First-principles data

r2SCAN+rVV10 run on TiF4 adsorbed on fluorinated α-Al2O3(0001), with 15.3 bridging F per nm², coverage 0.73 per nm², intact finished: minimum nonbonded Ti(ads)···F(surf) distance = 2.95 Å, largest change in d(Ti–F) from the free to the adsorbed molecule = 0.006 Å
r2SCAN+rVV10 run on TiCl4 on F-terminated TiN(111), with a full F layer occupying the next N layer's sites, coverage 1.08 per nm², intact (remark: an idealized termination) finished: minimum nonbonded Ti(ads)···F(surf) distance = 3.51 Å, largest change in d(Ti–Cl) from the free to the adsorbed molecule = 0.012 Å